DFT results

With GGA-PBEsol, we obtain for a 6-atom Mo cluster on Ru(0001) (unreacted with the surface) (remark: the same calculation in r2SCAN+rVV10 missed its lab check) an energy of the heaped or upright form less the flat-lying form of 1.19 eV.